VSnHf$_{2}$O$_{8}$ (Cmm2) was studied in GGA-PBEsol, where its wavenumber of the lowest-lying optical phonon at the Brillouin zone centre (negative if imaginary) equals 83.16 cm-1. Within DFT-LDA, SnCaF$_{6}$ (P312) (external pressure of 8 GPa) is found to have a wavenumber of the lowest-lying optical phonon at the Brillouin zone centre (negative if imaginary) of 38.46 cm-1, an average high-frequency dielectric constant of 2.376, a direction-averaged n(0) of 1.541 and a linear birefringence (e-ray index minus o-ray index) of 0.026. NbGe$_{2}$ (I4/mmm) (in the WGe$_{2}$ lattice) was studied in r²SCAN, where its wavenumber of the lowest-lying optical phonon at the Brillouin zone centre (negative if imaginary) equals 183.0 cm-1. Within PET-MAD-S 1.6+D3(BJ) (machine-learned potential), In$_{4}$TeSe$_{2}$S (Cm) ((100)-plane biaxial strain: -4.5%) is found to have a wavenumber of the lowest-lying optical phonon at the Brillouin zone centre (negative if imaginary) of 35.75 cm-1. ordered HgSe$_{0.75}$Te$_{0.25}$ (P3m1) was studied in GGA-PBEsol, where its wavenumber of the lowest-lying optical phonon at the Brillouin zone centre (negative if imaginary) equals 16.89 cm-1, its isotropic average of the lattice thermal conductivity tensor at room temperature equals 0.669 W/(m·K), its κ$_{L}$ perpendicular to c at room temperature equals 0.639 W/(m·K), its κ$_{ph}$ ∥ c at room temperature equals 0.730 W/(m·K) and its direction-averaged lattice contribution to the thermal conductivity at room temperature with every element isotopically pure equals 0.670 W/(m·K). In$_{5}$Ga$_{2}$As$_{2}$Sb$_{5}$ (R3m) was studied in GGA-PBEsol, where its wavenumber of the lowest-lying optical phonon at the Brillouin zone centre (negative if imaginary) equals 21.36 cm-1. Pt$_{3}$YGe (P4mm) was studied in GGA-PBEsol, where its wavenumber of the lowest-lying optical phonon at the Brillouin zone centre (negative if imaginary) equals 84.52 cm-1, its e-ph resistivity at room temperature (I ∥ ab) equals 20.83 μΩ·cm, its phonon-limited resistivity along the c axis at room temperature equals 13.51 μΩ·cm, its dimensionless electron–phonon coupling λ$_{el}$-ph equals 0.338 and its mean free path l$_{e}$ of conduction electrons at room temperature equals 8.663 nm. Within r²SCAN, CsNa2BiF6 (R3) is found to have a wavenumber of the lowest-lying optical phonon at the Brillouin zone centre (negative if imaginary) of 64.94 cm-1. Within HSE, Cd$_{3}$TeS$_{2}$ (C2) (remark: doubtful) is found to have a wavenumber of the lowest-lying optical phonon at the Brillouin zone centre (negative if imaginary) of 11.89 cm-1. Within HSE, Ta4W (R-3m) (-1.5% uniaxial strain along [11-20]) is found to have a wavenumber of the lowest-lying optical phonon at the Brillouin zone centre (negative if imaginary) of 127.7 cm-1. Within r²SCAN, GaPt$_{2}$CaSr (Imm2) ((010)-plane biaxial strain: -0.5%) is found to have a wavenumber of the lowest-lying optical phonon at the Brillouin zone centre (negative if imaginary) of 84.87 cm-1. Within BEEF-vdW, Pt$_{3}$Ru (Pm$\bar{3}$m) is found to have a wavenumber of the lowest-lying optical phonon at the Brillouin zone centre (negative if imaginary) of 119.9 cm-1. Within r²SCAN, L12 MnPt3 (Pm-3m) (+0.8% biaxial strain in the (110) plane) is found to have a wavenumber of the lowest-lying optical phonon at the Brillouin zone centre (negative if imaginary) of 115.0 cm-1. Within GGA-PBEsol, Rb2CaCl2I2 (I4/mmm) (+2% biaxial strain in the (001) plane, other dimensions held) is found to have a wavenumber of the lowest-lying optical phonon at the Brillouin zone centre (negative if imaginary) of 29.71 cm-1, an average high-frequency dielectric constant of 2.963, a direction-averaged n(0) of 1.721 and a linear birefringence (e-ray index minus o-ray index) of 0.043. Within GGA-PBEsol, K2Li2SeTe (P4mm) (+2.4% uniaxial strain along [110], other dimensions held) is found to have a wavenumber of the lowest-lying optical phonon at the Brillouin zone centre (negative if imaginary) of 77.89 cm-1, an average high-frequency dielectric constant of 4.372 and a direction-averaged n(0) of 2.091. Within vdW-DF2, rock-salt PbSe (Fm-3m) (-2.4% biaxial strain in the (110) plane) is found to have a wavenumber of the lowest-lying optical phonon at the Brillouin zone centre (negative if imaginary) of -31.45 cm-1. Within GGA-PBEsol, CdTe (P3m1) is found to have a wavenumber of the lowest-lying optical phonon at the Brillouin zone centre (negative if imaginary) of 12.14 cm-1. Within PET-MAD-S 1.6 (machine-learned potential), AuPdRhZr (Pmmm) (ε_[010] = -0.8%, uniaxial) is found to have a wavenumber of the lowest-lying optical phonon at the Brillouin zone centre (negative if imaginary) of 108.2 cm-1. Within MACE-MPA-0 (machine-learned potential), MgCa$_{2}$Te$_{3}$ (Cc) is found to have a wavenumber of the lowest-lying optical phonon at the Brillouin zone centre (negative if imaginary) of 32.93 cm-1. Within GGA-PBEsol, RuIn3 (P42/mnm) (+2.4% shear strain between [001] and [110]) is found to have a wavenumber of the lowest-lying optical phonon at the Brillouin zone centre (negative if imaginary) of 47.56 cm-1. Within PET-OMAD-S+D3(BJ) (machine-learned potential), SO$_{3}$ (P2$_{1}$/c) is found to have a wavenumber of the lowest-lying optical phonon at the Brillouin zone centre (negative if imaginary) of 47.48 cm-1. Within GGA-PBEsol, AlGa$_{2}$In$_{2}$N$_{5}$ (Imm2) is found to have a wavenumber of the lowest-lying optical phonon at the Brillouin zone centre (negative if imaginary) of 89.97 cm-1. Sr4Zn (Pm-3m) (on the lattice of Sr4Ag) was studied in WC, where its wavenumber of the lowest-lying optical phonon at the Brillouin zone centre (negative if imaginary) equals 32.15 cm-1. Within GGA-PBEsol, MgTe (F$\bar{4}$3m) (ε_[001] = -1%, uniaxial) is found to have a wavenumber of the lowest-lying optical phonon at the Brillouin zone centre (negative if imaginary) of 237.7 cm-1, an average high-frequency dielectric constant of 5.584, a direction-averaged n(0) of 2.363 and a linear birefringence (e-ray index minus o-ray index) of -0.005. AgTaHf (P4/nmm) was studied in MACE-MPA-0 (machine-learned potential), where its wavenumber of the lowest-lying optical phonon at the Brillouin zone centre (negative if imaginary) equals 64.08 cm-1. TeO$_{3}$ (R$\bar{3}$c) (ε_[0001] = +1%, uniaxial) was studied in r²SCAN, where its wavenumber of the lowest-lying optical phonon at the Brillouin zone centre (negative if imaginary) equals 224.4 cm-1, its average high-frequency dielectric constant equals 4.580 and its direction-averaged n(0) equals 2.140. Be$_{3}$CdS$_{3}$Se (Pmm2) (ε_[100] = -1.5%, uniaxial) was studied in DFT-LDA, where its wavenumber of the lowest-lying optical phonon at the Brillouin zone centre (negative if imaginary) equals 68.66 cm-1. BaRh (P63/mmc) was studied in GGA-PBEsol, where its wavenumber of the lowest-lying optical phonon at the Brillouin zone centre (negative if imaginary) equals 39.21 cm-1. Within vdW-DF3-opt1, RhYTe (F$\bar{4}$3m) is found to have a wavenumber of the lowest-lying optical phonon at the Brillouin zone centre (negative if imaginary) of 146.5 cm-1. Within rigid-ion Morse (force field), Sc$_{4}$Ba$_{3}$O$_{9}$ (R$\bar{3}$) is found to have a wavenumber of the lowest-lying optical phonon at the Brillouin zone centre (negative if imaginary) of 56.57 cm-1. In$_{2}$Ni$_{4}$CaLa (P$\bar{6}$m2) was studied in GGA-PBEsol, where its wavenumber of the lowest-lying optical phonon at the Brillouin zone centre (negative if imaginary) equals 49.44 cm-1, its e-ph resistivity at room temperature (I ∥ ab) equals 16.45 μΩ·cm, its phonon-limited resistivity along the c axis at room temperature equals 41.55 μΩ·cm, its dimensionless electron–phonon coupling λ$_{el}$-ph equals 0.353 and its mean free path l$_{e}$ of conduction electrons at room temperature equals 5.974 nm. Within GGA-PBEsol, HfVTi2N4 (Pmmm) is found to have a wavenumber of the lowest-lying optical phonon at the Brillouin zone centre (negative if imaginary) of 135.8 cm-1.